Crystal; Space group; Case; Method; Remark; W_sep(with Ge) − W_sep(pure) per Ge atom for rigid cleavage [eV]; Ideal cleavage strength (rigid separation, estimated at the opening where the r2SCAN stress peaks) [GPa]; Relative change in peak traction compared with the pure crystal, estimated at the r2SCAN peak opening [%]
MoSi2; I4/mmm; cleavage along a (001) plane doped with Ge at Si sites, C11b-type structure, Ge coverage 2.44 nm⁻² (1 per 4 in-plane primitive cells), neutral supercell, cut across a 1.33 Å interplanar gap, both faces Si-terminated; RPBE on rescaled r2SCAN geometries; not checked against measurements; -0.80; 30.3; -5.9